Simulation summary

N4SiSn2 (P2_1/m, no. 11) by LDA (remark: doubtful: it includes the strain energy of another functional's geometry) → E_mix (ref. Si3N4 and Sn3N4, both P63/m) 80.36 meV per atom